DFT-PBEsol gives cobalt [P6$_{3}$/mmc] (in hydrostatic tension) (remark: past the first instability in PBEsol) an interatomic distance of the Co-Co neighbours stretched most by the load at an average linear strain of 20% of 2.938 angstrom.